Calculated properties

PET-OMAD-S (machine-learned potential) predicts that Mo<sub>3</sub>W<sub>5</sub> in I-4m2 has a single-crystal elastic constant C44 of 105.2 GPa, a Voigt-Reuss-Hill Poisson ratio ν<sub>VRH</sub> of 0.329, a polycrystalline longitudinal sound velocity of 5.159 km/s, a transverse sound velocity v<sub>t</sub> of the polycrystalline aggregate of 2.605 km/s and an elastic Debye temperature θ<sub>D</sub> of 348.2 K.

PET-OMAD-S (machine-learned potential) predicts that SrAgZnGa<sub>2</sub> in I-4m2 has a single-crystal elastic constant C44 of 29.50 GPa, a Voigt-Reuss-Hill Poisson ratio ν<sub>VRH</sub> of 0.296, a polycrystalline longitudinal sound velocity of 3.837 km/s, a transverse sound velocity v<sub>t</sub> of the polycrystalline aggregate of 2.065 km/s and an elastic Debye temperature θ<sub>D</sub> of 250.9 K.

MACE-MPA-0 (machine-learned potential) predicts that Sc<sub>3</sub>PdAl<sub>3</sub>Si<sub>2</sub> in P-62m has a single-crystal elastic constant C44 of 82.98 GPa, a Voigt-Reuss-Hill Poisson ratio ν<sub>VRH</sub> of 0.241, a polycrystalline longitudinal sound velocity of 6.798 km/s, a transverse sound velocity v<sub>t</sub> of the polycrystalline aggregate of 3.971 km/s and an elastic Debye temperature θ<sub>D</sub> of 508.4 K.

GGA-PBEsol predicts that RaSrBiAsO<sub>6</sub> in R3 has a single-crystal elastic constant C44 of 25.21 GPa.

HSE gives NaSrAlH<sub>6</sub> in F-43m a single-crystal elastic constant C44 of 25.39 GPa, a Voigt-Reuss-Hill Poisson ratio ν<sub>VRH</sub> of 0.212, a polycrystalline longitudinal sound velocity of 5.420 km/s, a transverse sound velocity v<sub>t</sub> of the polycrystalline aggregate of 3.278 km/s and an elastic Debye temperature θ<sub>D</sub> of 481.8 K.

PET-OMat-S (machine-learned potential) gives W3Mo3Rh2 in P-4m2 a single-crystal elastic constant C44 of 120.5 GPa and a Voigt-Reuss-Hill Poisson ratio ν<sub>VRH</sub> of 0.391.

MACE-MPA-0 (machine-learned potential) gives RbGaO<sub>2</sub> in I-42d a single-crystal elastic constant C44 of 35.15 GPa, a Voigt-Reuss-Hill Poisson ratio ν<sub>VRH</sub> of 0.309, a polycrystalline longitudinal sound velocity of 4.595 km/s, a transverse sound velocity v<sub>t</sub> of the polycrystalline aggregate of 2.417 km/s and an elastic Debye temperature θ<sub>D</sub> of 313.0 K.

SevenNet-l3i5 (machine-learned potential) gives Li<sub>2</sub>BaSrAs<sub>2</sub> in P-3m1 a single-crystal elastic constant C44 of 24.10 GPa, a Voigt-Reuss-Hill Poisson ratio ν<sub>VRH</sub> of 0.243, a polycrystalline longitudinal sound velocity of 4.004 km/s, a transverse sound velocity v<sub>t</sub> of the polycrystalline aggregate of 2.333 km/s and an elastic Debye temperature θ<sub>D</sub> of 260.6 K.

MACE-MPA-0 (machine-learned potential) predicts that Ru<sub>3</sub>Ir<sub>2</sub>Ag in P3m1 has a single-crystal elastic constant C44 of 84.25 GPa, a Voigt-Reuss-Hill Poisson ratio ν<sub>VRH</sub> of 0.290, a polycrystalline longitudinal sound velocity of 5.361 km/s, a transverse sound velocity v<sub>t</sub> of the polycrystalline aggregate of 2.916 km/s and an elastic Debye temperature θ<sub>D</sub> of 396.2 K.

GGA-PBEsol predicts that In4AlN5 in I-4m2 has a single-crystal elastic constant C44 of 87.83 GPa, a Voigt-Reuss-Hill Poisson ratio ν<sub>VRH</sub> of 0.317, an empirically estimated Vickers hardness of 9.234 GPa, a polycrystalline longitudinal sound velocity of 5.955 km/s, a transverse sound velocity v<sub>t</sub> of the polycrystalline aggregate of 3.082 km/s and an elastic Debye temperature θ<sub>D</sub> of 422.7 K.

PET-OMAD-S (machine-learned potential) predicts that Ca<sub>2</sub>PBr in R-3m has a single-crystal elastic constant C44 of 19.54 GPa, a Voigt-Reuss-Hill Poisson ratio ν<sub>VRH</sub> of 0.238, a polycrystalline longitudinal sound velocity of 4.707 km/s, a transverse sound velocity v<sub>t</sub> of the polycrystalline aggregate of 2.760 km/s and an elastic Debye temperature θ<sub>D</sub> of 307.0 K.

SevenNet-0 (machine-learned potential) gives W<sub>3</sub>Ge<sub>4</sub> in I4/mmm a single-crystal elastic constant C44 of 10.36 GPa, a Voigt-Reuss-Hill Poisson ratio ν<sub>VRH</sub> of 0.424, a polycrystalline longitudinal sound velocity of 3.928 km/s, a transverse sound velocity v<sub>t</sub> of the polycrystalline aggregate of 1.429 km/s and an elastic Debye temperature θ<sub>D</sub> of 192.7 K.

PET-OMAD-S+D3(BJ) (machine-learned potential) gives MgGa₂PbN₄ in I4̄2m a single-crystal elastic constant C44 of 89.21 GPa, a Voigt-Reuss-Hill Poisson ratio ν<sub>VRH</sub> of 0.306, a polycrystalline longitudinal sound velocity of 5.843 km/s, a transverse sound velocity v<sub>t</sub> of the polycrystalline aggregate of 3.086 km/s and an elastic Debye temperature θ<sub>D</sub> of 438.8 K.

PET-MAD-S 1.6+D3(BJ) (machine-learned potential) gives InBN<sub>2</sub> in I-42d a single-crystal elastic constant C44 of 178.9 GPa, a Voigt-Reuss-Hill Poisson ratio ν<sub>VRH</sub> of 0.278, a polycrystalline longitudinal sound velocity of 7.940 km/s, a transverse sound velocity v<sub>t</sub> of the polycrystalline aggregate of 4.402 km/s and an elastic Debye temperature θ<sub>D</sub> of 690.1 K.

GGA-PBEsol predicts that SnGePAs in R3m has a single-crystal elastic constant C44 of 30.36 GPa, a free-carrier plasma energy averaged over all directions of 4.953 eV, an in-plane Drude plasma frequency of 5.734 eV, a Drude plasma energy ħω_p along the c axis of 2.798 eV, a direction-averaged ρλ of 17.43 10⁻¹⁶ Ω m² and an in-plane ρλ product of 13.36 10⁻¹⁶ Ω m².

PET-OMat-S (machine-learned potential) gives Al<sub>2</sub>CO in I-42d a single-crystal elastic constant C44 of 120.2 GPa and a Voigt-Reuss-Hill Poisson ratio ν<sub>VRH</sub> of 0.266.

SevenNet-l3i5 (machine-learned potential) predicts that Sc<sub>3</sub>S<sub>2</sub> in R-3m has a single-crystal elastic constant C44 of 45.18 GPa, a Voigt-Reuss-Hill Poisson ratio ν<sub>VRH</sub> of 0.330, a polycrystalline longitudinal sound velocity of 6.474 km/s, a transverse sound velocity v<sub>t</sub> of the polycrystalline aggregate of 3.258 km/s and an elastic Debye temperature θ<sub>D</sub> of 405.1 K.

PET-OMat-S (machine-learned potential) predicts that Rh<sub>4</sub>SiP in R-3m has a single-crystal elastic constant C44 of 121.0 GPa, a Voigt-Reuss-Hill Poisson ratio ν<sub>VRH</sub> of 0.357, a polycrystalline longitudinal sound velocity of 5.870 km/s, a transverse sound velocity v<sub>t</sub> of the polycrystalline aggregate of 2.767 km/s and an elastic Debye temperature θ<sub>D</sub> of 380.5 K.

PET-OMat-S (machine-learned potential) predicts that CsKBrI in R3m has a single-crystal elastic constant C44 of 7.76 GPa, a Voigt-Reuss-Hill Poisson ratio ν<sub>VRH</sub> of 0.281, a polycrystalline longitudinal sound velocity of 2.304 km/s, a transverse sound velocity v<sub>t</sub> of the polycrystalline aggregate of 1.271 km/s and an elastic Debye temperature θ<sub>D</sub> of 115.8 K.

SevenNet-l3i5 (machine-learned potential) gives Y<sub>2</sub>LuInO in P4/mmm a single-crystal elastic constant C44 of 44.58 GPa, a Voigt-Reuss-Hill Poisson ratio ν<sub>VRH</sub> of 0.335, a polycrystalline longitudinal sound velocity of 4.542 km/s, a transverse sound velocity v<sub>t</sub> of the polycrystalline aggregate of 2.261 km/s and an elastic Debye temperature θ<sub>D</sub> of 271.4 K.

GGA-PBEsol gives CuAu-ordered CuInS2 in P-4m2 a single-crystal elastic constant C44 of 35.62 GPa, a Voigt-Reuss-Hill Poisson ratio ν<sub>VRH</sub> of 0.345, a polycrystalline longitudinal sound velocity of 4.800 km/s, a transverse sound velocity v<sub>t</sub> of the polycrystalline aggregate of 2.337 km/s and an elastic Debye temperature θ<sub>D</sub> of 284.2 K. Experimentally, CuInS2 (chalcopyrite, I-42d) has a Debye temperature of 273 K (low-temperature limit, T to 0 K).

PET-OMat-S+D3(BJ) (machine-learned potential) predicts that CsRbNa2Se2 in P4mm has a single-crystal elastic constant C44 of 8.59 GPa, a Voigt-Reuss-Hill Poisson ratio ν<sub>VRH</sub> of 0.285, a polycrystalline longitudinal sound velocity of 3.032 km/s, a transverse sound velocity v<sub>t</sub> of the polycrystalline aggregate of 1.662 km/s and an elastic Debye temperature θ<sub>D</sub> of 174.6 K.

LDA gives LiHfRhPb in F-43m a single-crystal elastic constant C44 of 84.28 GPa, a Voigt-Reuss-Hill Poisson ratio ν<sub>VRH</sub> of 0.311, a polycrystalline longitudinal sound velocity of 4.214 km/s, a transverse sound velocity v<sub>t</sub> of the polycrystalline aggregate of 2.208 km/s and an elastic Debye temperature θ<sub>D</sub> of 289.5 K.

PET-MAD-S 1.6 (machine-learned potential) gives In<sub>4</sub>GeBi<sub>2</sub>S in I-42m a single-crystal elastic constant C44 of 26.91 GPa, a Voigt-Reuss-Hill Poisson ratio ν<sub>VRH</sub> of 0.308, a polycrystalline longitudinal sound velocity of 3.264 km/s, a transverse sound velocity v<sub>t</sub> of the polycrystalline aggregate of 1.720 km/s and an elastic Debye temperature θ<sub>D</sub> of 179.1 K.